Calculated properties

formula  symmetry  case  theory  remark  result
tetragonal Sr2MgWO6  -  vacancy on the oxygen sublattice, Wyck. 8h, x/a = 0.22, y/b = 0.29, z/c = 0  r2SCAN with HSE06 band edges  further charges may be stable  unpaired-spin count for q = +2 0.00; unpaired-spin count for q = +1 1; unpaired-spin count for q = 0 0.00
HfMo2O8  P-31c  Cl on O's site, site 12i at 0.05 0.36 0.8  r2SCAN+rVV10 with HSE06 band edges  further charges may be stable  unpaired-spin count for q = +1 0.00; unpaired-spin count for q = 0 1
tetragonal CaAg2O4  I4_1/a  nitrogen-for-oxygen substitution  r2SCAN with HSE06 band edges  -  unpaired-spin count for q = +2 1; unpaired-spin count for q = +1 0.00; unpaired-spin count for q = 0 1
tetragonal GaAlSb2  I-42d  antimony interstitial  r2SCAN+rVV10 with HSE06 band edges  -  unpaired-spin count for q = +1 0.00; unpaired-spin count for q = 0 1; unpaired-spin count for q = -1 0.00
orthorhombic Ba4MgSi2N6  Fddd  potassium-for-barium substitution, Wyckoff site 16g, x = 0.12, y = 0.12, z = 0.47  r2SCAN with HSE06 band edges  further charges may be stable  unpaired-spin count for q = 0 1; unpaired-spin count for q = -1 0.00
SrNiF6  R-3m  Na on Sr's site  r2SCAN with HSE06 band edges  further charges may be stable  unpaired-spin count for q = 0 1; unpaired-spin count for q = -1 0.00
2H-WS2  P6_3/mmc  interstitial magnesium  r2SCAN+rVV10 with HSE06 band edges  further charges may be stable  unpaired-spin count for q = +2 0.00; unpaired-spin count for q = +1 1; unpaired-spin count for q = 0 0.00
stannite CuZn2InS4  -  magnesium-for-indium substitution  r2SCAN with HSE06 band edges  further charges may be stable  unpaired-spin count for q = 0 1; unpaired-spin count for q = -1 0.00
Tb3CuSiSe7  P63  P on Si's site  r2SCAN with HSE06 band edges  -  unpaired-spin count for q = +1 0.00; unpaired-spin count for q = 0 1; unpaired-spin count for q = -1 0.00
Rb2Hg2SnTe4  C2/m  Sn vacancy  r2SCAN+rVV10 with HSE06 band edges  further charges may be stable  unpaired-spin count for q = -1 1; unpaired-spin count for q = -2 0.00
hexagonal CaZnOS  P6_3mc  vanadium-for-zinc substitution  r2SCAN with HSE06 band edges  further charges may be stable  unpaired-spin count for q = +3 0.00; unpaired-spin count for q = +2 1; unpaired-spin count for q = +1 2; unpaired-spin count for q = 0 3; unpaired-spin count for q = -2 3
monoclinic Ca2Zr3O8  C2/m  lithium-for-calcium substitution  r2SCAN with HSE06 band edges  further charges may be stable  unpaired-spin count for q = 0 1; unpaired-spin count for q = -1 0.00
Mg2B2O5  P-1  Ge on B's site, site 2i at 0.16 0.12 0.83  r2SCAN with HSE06 band edges  further charges may be stable  unpaired-spin count for q = +1 0.00; unpaired-spin count for q = 0 1; unpaired-spin count for q = -1 0.00
tetragonal Sr4Se3S  P4/mmm  lanthanum-for-strontium substitution, crystallographic site 1a located at 0, 0, 0  r2SCAN+rVV10 with HSE06 band edges  further charges may be stable  unpaired-spin count for q = +1 0.00; unpaired-spin count for q = 0 1
tetragonal Y2Mo3O12  P-42_1m  vacancy on the oxygen sublattice, crystallographic site 8f, atomic coordinates (0.04, 0.81, 0.1)  r2SCAN with HSE06 band edges  further charges may be stable  unpaired-spin count for q = +2 0.00; unpaired-spin count for q = +1 1; unpaired-spin count for q = 0 0.00
tetragonal SiS2  I-42d  nitrogen-for-sulfur substitution  r2SCAN with HSE06 band edges  -  unpaired-spin count for q = 0 1; unpaired-spin count for q = -1 0.00
alumotantite (AlTaO4)  -  nitrogen-for-oxygen substitution, Wyckoff position 8d at (0.23, 0.19, 0.08)  r2SCAN with HSE06 band edges  -  unpaired-spin count for q = +3 0.00; unpaired-spin count for q = +2 1; unpaired-spin count for q = +1 0.00; unpaired-spin count for q = 0 1; unpaired-spin count for q = -1 0.00
monoclinic MgPSeS2  C2/m  bromine-for-sulfur substitution  r2SCAN+rVV10 with HSE06 band edges  -  unpaired-spin count for q = +1 0.00; unpaired-spin count for q = 0 1; unpaired-spin count for q = -1 0.00
orthorhombic NaTa3O8  Ibam  manganese-for-tantalum substitution, on the 8j site with fractional coordinates 0.24, 0.26, 0  r2SCAN with HSE06 band edges  -  unpaired-spin count for q = +2 2; unpaired-spin count for q = 0 2; unpaired-spin count for q = -1 3; unpaired-spin count for q = -2 4; unpaired-spin count for q = -3 5
hexagonal SrSnSi3O9  P-6c2  interstitial hydrogen  r2SCAN with HSE06 band edges  -  unpaired-spin count for q = +1 0.00; unpaired-spin count for q = 0 1; unpaired-spin count for q = -1 0.00
diamond cubic Si  Fd-3m  interstitial nitrogen  r2SCAN with HSE06 band edges  -  unpaired-spin count for q = +1 0.00; unpaired-spin count for q = 0 1; unpaired-spin count for q = -1 0.00
Ba2Mg3F10  C2/m  interstitial Mg  r2SCAN with HSE06 band edges  further charges may be stable  unpaired-spin count for q = +2 0.00; unpaired-spin count for q = +1 1; unpaired-spin count for q = 0 0.00
orthorhombic CaTi2O5  Pbam  nickel-for-titanium substitution, Wyck. 4h, x/a = 0.12, y/b = 0.64, z/c = 0.5  r2SCAN with HSE06 band edges  further charges may be stable  unpaired-spin count for q = +4 4; unpaired-spin count for q = +2 4; unpaired-spin count for q = +1 3; unpaired-spin count for q = 0 2; unpaired-spin count for q = -1 1; unpaired-spin count for q = -2 2
Sr3GeO5  P4/ncc  Eu on Sr's site, site 4c at 0.25 0.25 -0.01  r2SCAN with HSE06 band edges  -  unpaired-spin count for q = +1 6; unpaired-spin count for q = 0 7
tetragonal BaAgTeF  P4/nmm  vacancy on the fluorine sublattice  r2SCAN+rVV10 with HSE06 band edges  -  unpaired-spin count for q = +1 0.00; unpaired-spin count for q = 0 1
rhombohedral Ba2SrWO6  R-3  interstitial hydrogen  r2SCAN with HSE06 band edges  -  unpaired-spin count for q = +1 0.00; unpaired-spin count for q = 0 1; unpaired-spin count for q = -1 0.00
orthorhombic Mg2AsN3  Cmc2_1  magnesium on the arsenic site  r2SCAN with HSE06 band edges  -  unpaired-spin count for q = -2 1; unpaired-spin count for q = -3 0.00
CrVO4-type InPO4  -  zirconium-for-indium substitution  r2SCAN with HSE06 band edges  further charges may be stable  unpaired-spin count for q = +1 0.00; unpaired-spin count for q = 0 1
MgZn3O4  Pmn21  interstitial O  r2SCAN with HSE06 band edges  -  unpaired-spin count for q = +1 1; unpaired-spin count for q = 0 0.00; unpaired-spin count for q = -2 0.00
monoclinic C4H6N8S2  P2_1/c  oxygen-for-nitrogen substitution, site multiplicity 4, Wyckoff letter e, coordinates 0.07 0.72 0.49  r2SCAN+rVV10 with HSE06 band edges  -  unpaired-spin count for q = +1 0.00; unpaired-spin count for q = 0 1; unpaired-spin count for q = -1 0.00
K3AlAs2  P-1  V on Al's site, site 2i at 0.17 0.11 0.51  r2SCAN+rVV10 with HSE06 band edges  -  unpaired-spin count for q = +2 0.00; unpaired-spin count for q = +1 1; unpaired-spin count for q = 0 2
monoclinic Tl3Cu3Ta2S8  C2  magnesium-for-copper substitution, multiplicity 4, Wyckoff letter c, fractional position 0.13, 0.25, 0.68  r2SCAN+rVV10 with HSE06 band edges  further charges may be stable  unpaired-spin count for q = +1 0.00; unpaired-spin count for q = 0 1